(010) InSn5 surface (Cmmm), 7.2 Å slab | BEEF-vdW (remark: doubtful) | near-Fermi-level density of states (DOS, window half-width ≈ 0.2 eV): 0.831 states/eV per atom